Computed values

formula; symmetry; system; functional; remark; CBM depth below vacuum [eV]; experiment
Ga1 In5 Se6; Cm, No. 8; freestanding sheet, 1L nanosheet; LDA; doubtful; 4.44; -
wurtzite InSb; -; (101̄0)-oriented surface, d_slab = 4.0 Å; WC; -; 3.74; InSb (phase not stated): electron affinity 4.59 eV (77 K)
YScInN3; -; (010) film, about 7 Å thick (on the ordered crystal's own axes); r²SCAN; -; 2.39; -
Ga5P2As2Sb; Cm; (010) surface, 8.0 Å film; LDA; -; 4.18; -
ordered In₀.₆Al₀.₄P₀.₈Sb₀.₂; Cm, No. 8; (010)-oriented surface, d_slab = 6.2 Å; HSE06@PBE; -; 4.55; -
ordered Hg₀.₅Zn₀.₅S; R3m, No. 160; (112̄0)-oriented surface, d_slab = 7.9 Å; GGA-PBE; -; 4.14; -
cubic TlI; -; (110)-oriented surface, d_slab = 8.9 Å; GGA-PBEsol; -; 3.88; TlI (Cmcm): electron affinity 3 eV (p-type)
Li2 N2 Sn1; P3̄m1, No. 164; (101̄1)-oriented surface, d_slab = 10.1 Å; GGA-PBEsol; -; 2.68; -
chalcopyrite CuInSe2; I-42d; (110) surface, 8.3 Å film; GGA-PBE; -; 4.41; CuInSe2 (I-42d): electron affinity 4.58 eV
wurtzite GaAs; P6₃mc, No. 186; (101̄0)-oriented surface, d_slab = 10.3 Å; GGA-PBEsol; -; 3.80; GaAs (F-43m): electron affinity 4 eV (clean surface, approximate value)
Ge2Sb2S5; P-3m1; sheet, 1 layer; LDA; -; 5.00; -
Ga1 P1; -; slab model of the (101̄0) surface, thickness of about 10 Å, with substitution of the outermost P by As; GGA-PBEsol; -; 3.86; -